DFT-HSE06 run on O vacancy close to the o-HfO₂(100)/a-SiO₂ heterointerface, distance to interface 1 = 0.6 Å, in a-SiO₂, nearest neighbors 1 × Hf, 1 × Si (remark: one site in one model; a metastable level; this method missed its lab check; includes rebonding) finished: vertical -1→0 CTL above the VBM of o-HfO₂ = 3.31 eV, relaxation energy after the vertical transition from charge -1 to 0 = 2.32 eV, mass-weighted distortion ΔQ (0/-1) = 9.0 amu^½ Å
r²SCAN on HSE06 geometries run on m-HfO₂, Pb incorporated on the Hf sublattice, charge +1, spin 1/2, about C1 symmetry, nucleus: O with 3 Hf at 2.05 to 2.13 Å, 2.66 Å from the atom with the most spin finished: spin-up minus spin-down electron count in the atom's Voronoi cell = 0.061 electrons
r²SCAN+rVV10 run on bare TiN(100), reaction GaEt3 → GaEt2* + Et* (dissociative adsorption), 1.16 nm² cell (remark: not checked against measurements) finished: E_ads before reaction (negative = bound) = -1.71 eV, reaction energy relative to the separated reactants = -0.98 eV
DFT-HSE06 run on alpha-Al2O3 in R-3c, Mg on Al's site next to Zr on Al's site, charge +1, spin 1/2, about C1 symmetry, nucleus: O with 3 Al at 1.86 to 1.95 Å and 1 Mg at 2.10 Å, 2.71 Å from the atom with the most spin finished: p-projected spin magnetization within the atom's PAW sphere = 0.019 electrons
DD-PBE0 on r²SCAN geometries run on interstitially incorporated Sn in H-containing amorphous SiOCN (11% H), Fermi energy at midgap (remark: not checked against measurements; the glass is a bond-switching model; no lower charge was tried) finished: ground-state charge state = 0.00 e
r²SCAN on HSE06 geometries run on cubic Y₂O₃, Co incorporated on the Y sublattice, charge -2, spin 1, on the Y site with 6 O at a mean 2.28 Å, about C1 symmetry, nucleus: O with 4 Y at 2.24 to 2.30 Å, 3.74 Å from the atom with the most spin finished: ¹⁷O CQ = -0.80 MHz, spin-up minus spin-down electron count in the atom's Voronoi cell = -0.019 electrons
HSE06 on r²SCAN geometries run on amorphous gallium-zinc oxide (5:1 Ga:Zn), O atom (bonded to 3 Ga at 1.89 to 1.96 Å) (the lower in coupling of 2 such), quenched, defect-free, sample ID 4 (remark: such values missed their lab check; a learned potential made the glass) finished: C_Q(¹⁷O) = 4.18 MHz
DFT-HSE06 run on ZrSiO4 in I41/amd, Al on Si's site next to interstitial H, charge -1, spin 1/2, about C1 symmetry, nucleus: Si with 4 O at 1.62 to 1.63 Å, 2.98 Å from the atom with the most spin (remark: this charge is never the stable one; the isotropic part lacks core polarization) finished: ²⁹Si HFC Axx (principal value of smallest magnitude) = -0.72 MHz, middle principal silicon-29 HFC value by magnitude = -0.79 MHz, largest-magnitude principal value of the ²⁹Si hyperfine tensor = -2.04 MHz
RPBE//rev-vdW-DF2 run on adsorbed cyclo-C(CH₃)CH₂CH₂CH₂CH on the Si-terminated (210) surface of HfSi (indexed with b < c < a) (remark: the same calculation in rev-vdW-DF2 missed its lab check) finished: binding energy to the surface (negative if bound) = 0.13 eV, ΔEf [CH₄(g)/H₂(g) reference] = 6.11 eV
r²SCAN+rVV10 run on perovskite BaTiO₃ with 2 K on the Ba site and 2 Ta on the Ti site in 8 formula units, SG Cm, 1 SQS, stress = 0, pseudocubic a ≤ b ≤ c (remark: not checked against measurements; the cell is polar, so this may be a frozen ferroelectric's response; includes local shifts around the defects) finished: ionic polarization calculated from formal charges = 18.5 μC/cm2
DD-r²SCAN run on bixbyite In2O3 in Ia-3, Sn on In's site next to a vacancy of O, on the In site with 6 O neighbours at a mean 2.19 Å, net spin 1 μB at charge +2 and 0 μB at charge +1 (remark: one charge is never the lowest (negative U); the pair isn't bound at some charges; from an extrapolated curve; such barriers missed their lab check, and real ones can be far lower) finished: classical electron-capture energy barrier from the crossing of the configuration-coordinate curves, initial charge +2 = 0.03 eV, non-radiative electron-capture barrier by Marcus theory, starting from charge state +2 = 0.01 eV
r²SCAN+rVV10 run on zinc blende Zn0.67Mg0.33O with Sc on 8.33% of the cation sites and compensating vacancies on 4.17% of the cation sites, stress-free, one quasi-random Zn26Mg16Sc4O48 cell finished: effective coordination number around O = 3.8, mean bond length around O = 1.968 Å
HSE06 on r²SCAN geometries run on Zn atom inserted into amorphous La₂O₃, mean of per-cell minimum-energy sites (remark: not checked against measurements; a learned potential made the glass; charge or spin leaves the guest in some cells) finished: (+2/0) charge transition level above the VBM = 3.45 eV
DD-r²SCAN run on β-Ga2O3 in C2/m, Cd on Ga's site, in its lowest form at each charge (remark: not checked against measurements) finished: relaxation volume ΔV_rel of the 0 charge state = 10.7 Å^3
r²SCAN+rVV10//rev-vdW-DF2 run on reaction of gaseous HfCl₄ with 8 SiH₃Cl(g) to give solid HfSi₂, 6 SiCl₂(g) and 12 H₂(g) (remark: this method missed its lab check, putting depositions too far uphill) finished: ΔE_elec of reaction = 10.56 eV, reaction free energy ΔG(T = 200 °C, pi = 1 bar for each gas) = 4.72 eV, reaction free energy ΔG(T = 300 °C, pi = 1 bar for each gas) = 3.64 eV, reaction free energy ΔG(T = 400 °C, pi = 1 bar for each gas) = 2.55 eV
rev-vdW-DF2 run on the reaction HCOOH* → CHOH* + O* on Mo(110) precovered with 2.7 CH2CHCH2 per nm², 1.12 nm² cell (remark: this method missed its lab check on clean surfaces' barriers; an adsorbed state may be short-lived) finished: Ea of the reverse step, with the products adsorbed apart as the reference = 1.60 eV
DD-r²SCAN run on 4H-SiC in P6₃mc, P–Ti complex (P_Si–Ti_Si), most stable geometry for each charge state (remark: not checked against measurements) finished: lowest eigenvalue of the elastic dipole tensor in charge state +1, with the Fermi level at the VBM (positive for lattice expansion) = -3.0 eV, intermediate principal value of the elastic dipole tensor (positive = expansive) for charge state +1, Fermi level at the VBM = 5.5 eV, highest principal component of the elastic dipole tensor, P_max (charge state +1, Fermi level at the valence band maximum, positive for expansion of the host) = 8.8 eV
HSE06 on r²SCAN geometries run on gallium arsenide (GaAs) in F4̄3m, F interstitial at the As-core Lomer dislocation, Burgers vector 1/2⟨110⟩, line along ⟨110⟩, glide plane (001), core structure: 5/7 ring, one defect per 16.0 Å of line (remark: the same calculation in r2SCAN missed its lab check in Si; includes the potential of a charged line, which depends on the cell; the crystal between the cell's cores is strongly sheared) finished: segregation energy to the dislocation for charge state -1, sign chosen so that positive means attraction = 1.40 eV
transition-state theory on r²SCAN+rVV10 run on iodine-passivated Si(100)-2×1 surface with one iodine atom on each dimer atom, etch step (*Si)2(*SiI)SiI + H2O(g) + H2O(g) → (*Si)2(*SiI)Si(OH) + HI(g) + H2O(g) (H2O replacing I, with a second H2O as the proton's relay), A_cell = 1.18 nm² (remark: this method missed its lab check on barriers; a higher saddle may lie on the way; includes the strain of a crowded layer) finished: log10 of the rate constant in s⁻¹ for reaction from the adsorbed state at 25 °C = -7.3, log10 of the rate constant in s⁻¹ for reaction from the adsorbed state at 250 °C = -0.9, log10 of the rate constant in s⁻¹ for reaction from the adsorbed state at 600 °C = 2.5
DFT-HSE06 run on rutile SnO₂, Rh incorporated on the Sn sublattice, charge +1, spin 1, about D2h symmetry, nucleus: O with 1 Rh at 1.96 Å and 2 Sn at 2.10 to 2.13 Å, 1.96 Å from the atom with the most spin, mean of 4 alike finished: isotropic hyperfine interaction with the oxygen-17 nucleus = -6.29 MHz, electron–nuclear dipolar coupling constant T for ¹⁷O (A∥ = A_iso + 2T) = -11.3 MHz, spin-up minus spin-down electron count in the atom's Voronoi cell = 0.122 electrons, l = 0 projected spin population in the atom's PAW sphere = 0.002 electrons, p-projected spin magnetization within the atom's PAW sphere = 0.101 electrons
HSE06 (partly with r²SCAN force constants) + T-matrix and Boltzmann transport run on zinc indium gallium oxide (ZnInGaO₄) in R3m, Ce incorporated on the In sublattice, modeled as ordered, 1 x 10^20 defects per cm^3 of charge +1, ignoring phonon scattering by free carriers, mean over all directions (remark: the same calculation in r2SCAN missed its lab check on dopants that give free carriers; the real, disordered material conducts heat much less well) finished: κ_lat at 300 K with the defects modeled as pure mass disorder = 24.3 W m-1 K-1
CCSD(T)//ωB97X-D3(BJ) run on gas-phase EI fragmentation pathway AlCl₂(OCH₂CF₃) + e⁻ → [AlCl₂]⁺ + OCH₂CF₃ + 2e⁻ (remark: not checked against measurements) finished: Eth (thermochemical, 0 K) = 12.97 eV
rev-vdW-DF2 run on bare rutile TiO₂(110), ordered monolayer of the carboxylic acid C13H23F3O2 (R-COOH → RCOO* + H*, R = 12,12,12-trifluorododecyl, H* on a surface anion), surface density 3.92 molecules per nm², 3 in each cell (remark: sensitive to the slab's thickness; not every molecule is bonded to the surface; protons moved, so the layer isn't quite the equation's product) finished: gauche defect count of the molecular tails = 0 per cell, average number of molecule–surface bonds = 1.33 per molecule, mean bond length between adsorbate O and surface Ti = 2.07 Å
DFT-r2SCAN run on rock-salt ZrN in Fm-3m, Be on Zr's site (remark: not checked against measurements) finished: relaxation volume = -3.8 Å^3, rate of change of formation energy with (001) in-plane biaxial tensile strain = 99 meV/%, slope of defect formation energy vs. axial tensile strain, uniaxial stress in the [100] direction = 41 meV/%